O vacancy near the interface of SiO2 on polar Al0.25Ga0.75N surfaces, 5.9 Å into the amorphous SiO2 from interface 1, the metal face, (0001), of Al0.25Ga0.75N against SiO2, total charge 0, reaction: among the atoms of Si-Si + a free H atom, a step that forms Si-H by LC-ωPBE (remark: one path at one site in one model; the start was held apart, and is no minimum; not checked against measurements) => reaction energy ΔEr (EFS − EIS) -3.35 eV
a Si dangling bond (backed by two C and one O) near the interface of SiO2 on 3C-SiC(001), 0.8 Å into the 3C-SiC from interface 1, total charge +1, reaction: Si-H + H in a bond of the channel → bare Si + H2 by HSE (remark: one path at one site in one model; the bonds that change differ from those named; an end point may not be fully relaxed; this method missed its lab check) => reaction energy ΔEr (EFS − EIS) 0.20 eV